Calculated properties

Formula, Symmetry, Case, Functional, Remark, Result, measured
Ga2AlSbAs2, I-4m2, "(100) surface, 8.2 Å film", PBEsol, -, electron affinity 4.11 eV, -
Si2CGe, P3m1, -, r2SCAN, -, density of states within about 0.4 eV of the Fermi level 0.193 states/eV per atom, -
ruthenium metal (Ru), -, "V_Ru (q = 0) defect, cell size N_atoms = 36", PBE, -, density of states within about 0.4 eV of the Fermi level 0.885 states/eV per atom, -
platinum palladium silicide PtPdSi2, Pmn21, "(100)-oriented surface, film thickness 3.6 Å", PBE, -, work function 4.90 eV, -
hafnium titanium tin oxide HfTi2SnO8, Imm2, -, PBEsol, -, energy of mixing from HfTi3O8 and HfSn3O8 in the Immm structure 16.24 meV/atom, -
RuNiAl2 intermetallic, P4/mmm, "(110)-oriented surface, film thickness 6.3 Å", PBEsol, -, surface energy 2.17 J/m2, -
osmium diselenide (OsSe2), Pnnm, -, HSE06, -, calculated smallest direct gap 1.181 eV, -
cesium yttrium cadmium selenide CsYCdSe3, Cmcm, -, RPBE, doubtful: it includes the strain energy of another functional's geometry, formation energy -1.34 eV/atom, -
cadmium(II) oxide (CdO), F-43m, -, HSE06, -, calculated band gap 0.99 eV, "CdO (Fm-3m): optical gap = 2.1 eV (mostly optical data, may exceed electronic gap)"
lutetium silver vanadium oxide LuAgV4O12, P-1, -, B3LYP, -, calculated widest gap near the Fermi level 2.995 eV; calculated gap between filled and empty levels 2.995 eV, -
WSiC2, P63mc, -, r2SCAN, -, density of states within about 0.4 eV of the Fermi level 0.414 states/eV per atom, -
ordered Sn0.5Si0.5O2, P-421m, "Ge_Sn defect, 1 out of 4", HSE03, -, calculated widest gap near the Fermi level 3.831 eV; calculated gap between filled and empty levels 3.831 eV, -
NiN2O6, Pa-3, "Si_N defect, 1 out of 8", PBE, -, net spin moment of the cell 6.998 μB; largest spin moment on one atom 1.576 μB, -
3C-silicon carbide, -, "(110)-oriented surface, H-passivated thin film, t = 6.2 Å", HSE06, -, calculated smallest direct gap 3.441 eV, "bulk SiC (3C, F-43m): smallest direct gap = 6.0 eV (298 K)"
In2GeSiO7, Cm, -, HSE06@PBE, -, calculated widest gap near the Fermi level 4.179 eV; calculated gap between filled and empty levels 4.179 eV, -
α-cristobalite silicon dioxide, -, "(100)-oriented surface, film thickness 7.6 Å", LDA, doubtful: it includes the strain energy of another functional's geometry, surface energy 0.45 J/m2, SiO2 (phase not stated): mean surface energy = 0.3 J/m²